PBE gives NbP₂Ta in Pmc2₁, no. 26 a density of 7.588 g/cm³, a mean distance to the nearest neighbour of 2.430 Å, a lattice constant a of 3.424 Å, a lattice constant b of 6.519 Å, a lattice constant c of 6.584 Å and a mean distance from the P site to its 4 nearest neighbours of 2.487 Å.
PET-OMat-S (machine-learned potential) predicts that AlGa₂N₆Sc₃ in Cm, no. 8 has a formation energy of -1.21 eV/atom.
HSE06@PBE gives Li2CdZnF6 in R3 (-1% biaxial strain in the (11-20) plane) a calculated band gap of 6.30 eV.
CHGNet 0.3.0 (machine-learned potential) gives Cd₄SSe₃ in P4̄3m, no. 215 (+1% biaxial strain in (001), no Poisson relaxation) an energy relative to the unstrained cell of 1.751 meV/atom and a mean in-plane stress, positive in tension of 0.974 GPa.
PBEsol gives CuLi₂Sb in F4̄3m, no. 216 a lowest optical phonon at the zone centre (negative if imaginary) of 130.9 cm⁻¹.
LDA predicts that Al₅GaP₃Sb₃ in Cm, no. 8 (+2% [010] uniaxial strain, lateral dimensions fixed) has a calculated band gap of 0.00 eV.
PBEsol+D3(BJ) gives Al₃Ga₃In₂N₈ in Pm, no. 6 (remark: doubtful: it includes the strain energy of another functional's geometry) a formation energy of -0.74 eV/atom.
PET-OMat-S (machine-learned potential) gives CNNbTa in P4/mmm, no. 123 an elastic constant C44 of 95.16 GPa, a Poisson's ratio (Hill average) of 0.309, a longitudinal speed of sound in a polycrystal of 6.566 km/s, a transverse speed of sound in a polycrystal of 3.451 km/s and an elastic Debye temperature of 514.6 K.
EAM (force field) predicts that CoCuNi in P3m1, no. 156 has an elastic constant C44 of 60.08 GPa, a Poisson's ratio (Hill average) of 0.303, a longitudinal speed of sound in a polycrystal of 5.284 km/s, a transverse speed of sound in a polycrystal of 2.811 km/s and an elastic Debye temperature of 417.3 K.
GW (G₀W₀@PBE) gives rhombohedral perovskite caesium germanium bromide ((0001) plane strained biaxially by -2%) a calculated smallest direct gap of 2.613 eV.
PBEsol gives CuPt-ordered InGaP2 in R3m a lowest optical phonon at the zone centre (negative if imaginary) of 62.12 cm⁻¹.
PBEsol gives ReMoO6 in P4/nmm (-3% biaxial strain in the (001) plane) (remark: doubtful) a density of states within about 0.4 eV of the Fermi level of 0.195 states/eV per atom.
rSCAN predicts that WVSb2 in P-6m2 has a formation energy of 0.34 eV/atom.
LDA gives a 2D sheet of BiCl₆Sb an ionization energy of 7.36 eV.
HSE06 gives Ca₂O₆ScTa in Pmm2, no. 25 a calculated smallest direct gap of 4.583 eV.
LAK predicts that Ge₂MgO₆Te in Fm3̄m, no. 225 has a volume of 12.1 Å³/atom.
PBE+D3(BJ) predicts that NbS₂Te₂W in P6̄m2, no. 187 has a density of 7.905 g/cm³, a mean distance to the nearest neighbour of 2.597 Å, a lattice constant a of 3.380 Å, a lattice constant c of 12.65 Å and a mean distance from the Nb site to its 6 nearest neighbours of 2.483 Å.
WC predicts that CdMn₅Se₆ in C2/m, no. 12 (remark: not the ground state) has a net magnetic moment of 1.90 μB/atom.
HSE06@PBE predicts that a 2D sheet of bismuth trisulfide (Bi₂S₃) has an ionization energy of 6.86 eV.
PBE+D3(BJ) gives AlB₃N₃Sb in Pmm2, no. 25 (remark: without LO-TO splitting) a highest zone-center phonon frequency of 1447 cm-1.
PBE predicts that InGaN2 in P3m1 (-4.5% uniaxial strain along [1-100]) has a lowest optical phonon at the zone centre (negative if imaginary) of 100.8 cm⁻¹.
LDA (VWN) gives Co₂NiSi₆ in P3̄m1, no. 164 a density of states within about 0.2 eV of the Fermi level of 0.229 states/eV per atom.
MS2 predicts that CdPbTe₂ in P3m1, no. 156 has a calculated band gap of 0.68 eV.
PBE gives NbTi₅ in Pmmm, no. 47 ((010) plane strained biaxially by +2.4%) a lattice constant a of 3.020 Å, a lattice constant b of 3.791 Å, a lattice constant c of 9.172 Å, a density of 5.254 g/cm³, a mean distance to the nearest neighbour of 2.855 Å and a shortest distance from Ti to its first shell of neighbours of 2.825 Å.